Calculated properties

tetragonal francium nickel fluoride (Fr3Ni2F7) in I4/mmm by r2SCAN+U → ab-plane hole mass 2.6 m_e
monoclinic cesium iron palladium chloride (CsFe2PdCl8) in C2/m by r2SCAN+U+rVV10 → electron effective mass 13.00 m_e
tetragonal NbRh2Pt intermetallic in P4/mmm by r2SCAN → partial DOS of Nb 4d states at EF per eV and Nb atom 0.27, partial DOS of Rh 4d states at EF per eV and Rh atom 0.93, partial DOS of Pt 5d states at EF per eV and Pt atom 0.61
cubic ruthenium zirconium silicide (Ru2ZrSi) in Fm-3m by r2SCAN → conduction-band density-of-states effective mass 3.4 m_e, effective density of states for electrons at T = 300 K 1.6e+20 cm⁻³, energy separation to the next conduction band 0.00 eV, hole effective mass 0.17 m_e, mh* (DOS) 0.41 m_e, valence band effective density of states Nv at 300 K 6.7e+18 cm⁻³